Calculated properties

Formula  Symmetry  Case  Method  Remark  Result
ZnHg₂SeTe₂  Imm2  -2.4% [100] uniaxial strain  CAM-B3LYP  -  volume 31 A^3/atom
Ba2Mn2FeCoP4  C222  at 6 GPa  r2SCAN+SOC  -  electronic DOS in a window of about ±0.2 eV centered on the Fermi energy 0.636 states/eV per atom
CdBa₂Se₂F₂  P4̄m2  -  DFT-r2SCAN  without LO-TO splitting  highest Γ-point phonon frequency 282 cm⁻¹
CuRhMo₂  P4/mmm  -  DFT (LDA)  -  electronic DOS in a window of about ±0.2 eV centered on the Fermi energy 1.039 states/eV per atom; average band velocity magnitude at EF 3.584 10⁵ m/s